Computed values

Compound	Symmetry	Case	Method	Result	measured
Li3NbO4	I4/mmm, no. 139	at a pressure of 3 GPa	r2SCAN meta-GGA	lattice parameter along the a axis 4.088 Å; c-axis lattice parameter 8.276 Å; ρ 4.267 g/cc; mean nearest-neighbor separation 1.995 Å; shortest center-to-vertex distance in the O coordination polyhedron 1.909 Å; maximum first-shell O–neighbour separation r_max 2.229 Å	-
Li3AgCl4	R3m	-	r2SCAN meta-GGA	lattice parameter along the a axis 3.913 Å; c-axis lattice parameter 39.56 Å; ρ 2.568 g/cc; mean nearest-neighbor separation 2.379 Å; shortest center-to-vertex distance in the Li coordination polyhedron 2.351 Å; maximum first-shell Li–neighbour separation r_max 2.393 Å	-
CoFe2Ir6	P-31m, no. 162	-	DFT (PBEsol)	lattice parameter along the a axis 4.625 Å; c-axis lattice parameter 6.382 Å; ρ 18.60 g/cc; mean nearest-neighbor separation 2.566 Å; shortest center-to-vertex distance in the Ir coordination polyhedron 2.566 Å; maximum first-shell Ir–neighbour separation r_max 2.751 Å	-
CaCuIrLa	P3m1, no. 156	-	r2SCAN meta-GGA	lattice parameter along the a axis 4.722 Å; c-axis lattice parameter 5.053 Å; ρ 7.399 g/cc; mean nearest-neighbor separation 2.731 Å	-
InPd3	P63/mmc, no. 194	-	r2SCAN meta-GGA	lattice parameter along the a axis 5.691 Å; c-axis lattice parameter 4.566 Å; ρ 11.26 g/cc; mean nearest-neighbor separation 2.810 Å	-
RbCa2Cl5	Immm	-	r2SCAN meta-GGA	lattice parameter along the a axis 4.230 Å; b 7.005 Å; c-axis lattice parameter 14.67 Å; ρ 2.619 g/cc; mean nearest-neighbor separation 2.858 Å; shortest center-to-vertex distance in the Rb coordination polyhedron 3.502 Å	-
ordered Sr0.5Ca0.5O2	C2, no. 5	-	r2SCAN meta-GGA	lattice parameter along the a axis 7.021 Å; b 3.741 Å; c-axis lattice parameter 7.241 Å; ρ 3.802 g/cc; mean nearest-neighbor separation 1.819 Å; conventional unit cell angle β 118.3 degrees	-
scheelite O4ScV	-	-1.5% (001) biaxial strain	r2SCAN meta-GGA	lattice parameter along the a axis 4.779 Å; c-axis lattice parameter 10.78 Å; ρ 4.316 g/cc; mean nearest-neighbor separation 1.792 Å; shortest center-to-vertex distance in the V coordination polyhedron 1.720 Å; maximum first-shell V–neighbour separation r_max 1.720 Å	unstrained O4ScV (I41/amd): density 3600 kg/m³